At the ωB97X-D3(BJ) level, the vapor-phase conversion of TiH₃Cl and BH₃ into TiH₄ and BH₂Cl by exchange of ligands shows a length of the first reactant's titanium–chlorine bond undergoing reaction of 2.17 angstrom, a Ti–Cl Mayer bond order in the first reactant (reacting bond) of 1.12, a Hirshfeld atomic charge on titanium in reactant 1 of 0.52 e, a length of the reacting B–H bond in the second reactant of 1.20 angstrom, a Mayer bond order in reactant 2 of the B–H bond involved in the reaction of 0.98 and a Hirshfeld charge of the boron atom in the second reactant of 0.18 e.